Task: estimate the r²SCAN+rVV10 result for an MFM capacitor at V = 0 (film: Pca21 ZrO<sub>2</sub> (001), both electrodes: Hf (0001)) (8-cation-plane film, Hf (hcp) strained to match, abrupt contacts, single-domain state, P vs. cubic fluorite) (remark: not checked against measurements).
Answer: lower principal value of the electrode's lattice-mismatch strain when fitted to the film (positive if stretched) -4.7 % and principal strain ε<sub>max</sub> of the electrode constrained to the film lattice (negative if compressive) -4.4 %

Q: What does r²SCAN+rVV10 give for ferroelectric orthorhombic (Pca2_1) Hf<sub>0.5</sub>Zr<sub>0.5</sub>O<sub>2</sub>(001) sandwiched between HfN(110) electrodes under short-circuit conditions (thickness: 8 cation planes, alloy: ordered, electrodes: HfN (B1) strained to the film, model: abrupt single-domain, P reference: cubic fluorite) (remark: not checked against measurements)?
A: The lower principal value of the electrode's lattice-mismatch strain when fitted to the film (positive if stretched) is -5.1 % and the principal strain ε<sub>max</sub> of the electrode constrained to the film lattice (negative if compressive) is -3.4 %.